Calculated properties

[DD-PBE0 on HSE06 geometries] w-AlN, B-for-Al substitution complexed with the N vacancy, charge +2, spin 1/2, about Cs symmetry, nucleus: N with 4 Al at 1.85 to 1.92 Å, 1.85 Å from the atom with the most spin, mean of 2 alike: isotropic ¹⁴N hfcc = 6.11 MHz, dipolar hyperfine coupling T of ¹⁴N (A∥ = A_iso + 2T) = 1.54 MHz, C_Q(¹⁴N) = 0.54 MHz, spin-up minus spin-down electron count in the atom's Voronoi cell = 0.029 electrons
[DD-PBE0 on HSE06 geometries] hexagonal GaN, Ru in an interstitial position, charge +1, spin 1/2, about Cs symmetry, nucleus: N with 4 Ga at 1.92 to 2.03 Å and 1 Ru at 2.50 Å, 2.5 Å from the atom with the most spin (remark: this charge is never the stable one): isotropic ¹⁴N hfcc = 62.6 MHz, dipolar hyperfine coupling T of ¹⁴N (A∥ = A_iso + 2T) = 5.67 MHz, spin-up minus spin-down electron count in the atom's Voronoi cell = 0.127 electrons
[PBEsol on HSE06 geometries] h-BN in P6_3/mmc, No. 194, B on the N site complexed with a Be-for-B substitution, at the measured lattice, charge 0, spin 1/2, about Cs symmetry, nucleus: N with 3 B at 1.45 Å, 3.3 Å from the atom with the most spin: isotropic ¹⁴N hfcc = 2.20 MHz, dipolar hyperfine coupling T of ¹⁴N (A∥ = A_iso + 2T) = 0.70 MHz, C_Q(¹⁴N) = 0.20 MHz, spin-up minus spin-down electron count in the atom's Voronoi cell = 0.014 electrons